First-principles data

compound, system, theory, remark, result
gaseous TeCl(NEtMe), name: chloro(ethylmethylamido)tellurium, binary-encounter-Bethe (BEB) theory on G0W0 levels//ωB97X-D3(BJ), this method missed its lab check, maximum total ionisation cross section by electron impact 20.3 Å²
gaseous AlH2(NHMe), name: dihydrido(methylamido)aluminium, binary-encounter-Bethe (BEB) theory on Hartree-Fock orbitals with an ωB97M-V threshold, this method missed its lab check, maximum total ionisation cross section by electron impact 9.06 Å²
gaseous TiCp, name: (cyclopentadienyl)titanium, binary-encounter-Bethe (BEB) theory on G0W0 levels//ωB97X-D3(BJ), not checked against measurements; a ground state's spin is unsure, maximum total ionisation cross section by electron impact 16.9 Å²; incident electron energy at maximum ionization cross section 66 eV
gaseous BF, name: boron monofluoride, binary-encounter-Bethe (BEB) theory on Hartree-Fock orbitals with an ωB97M-V threshold, this method missed its lab check, maximum total ionisation cross section by electron impact 2.71 Å²
gaseous Mn(SiH3)(CO)5, name: pentacarbonyl(silyl)manganese, binary-encounter-Bethe (BEB) theory on Hartree-Fock orbitals with an ωB97M-V threshold, not checked against measurements; its ionization threshold is unsure, maximum total ionisation cross section by electron impact 19.5 Å²; incident electron energy at maximum ionization cross section 93 eV
gaseous Zn(NEt2), name: (diethylamido)zinc, binary-encounter-Bethe (BEB) theory on Hartree-Fock orbitals with an ωB97M-V threshold, this method missed its lab check, maximum total ionisation cross section by electron impact 16.4 Å²
gaseous SOF2, name: thionyl fluoride, binary-encounter-Bethe (BEB) theory on G0W0 levels//ωB97X-D3(BJ), this method missed its lab check, maximum total ionisation cross section by electron impact 6.36 Å²
gaseous Mn(OH)(Me-amd), "name: (N,N'-dimethylacetamidinato)(hydroxo)manganese", binary-encounter-Bethe (BEB) theory on Hartree-Fock orbitals with an ωB97M-V threshold, not checked against measurements; its ionization threshold is unsure, maximum total ionisation cross section by electron impact 18.6 Å²; incident electron energy at maximum ionization cross section 84 eV